Calculated properties

DFT (r2SCAN) run on orthorhombic ordered Mg₀.₇₅Cd₀.₂₅O (Pmn2₁, No. 31), (010) slab finished: surface energy = 1.2 J/m²